Simulation summary

Q: What does HSE06 on r2SCAN geometries give for an O atom (bonded to 2 In, 1 Ga and 1 Zn; 2.79 Å from the defect) at an O vacancy (charge 0; the missing O was bonded to 1 In, 1 Ga and 1 Zn; nearest metals Ga at 1.6 Å, In at 2.4 Å, Zn at 2.5 Å, Zn at 2.8 Å and In at 3.0 Å) in amorphous InGaZnO4 cooled from the melt at 270 K/ps (remark: such values missed their lab check; a learned potential made the glass; it may ionize in a larger cell)?
A: The electric quadrupole coupling constant C_Q of the O-17 nucleus is 1.99 MHz.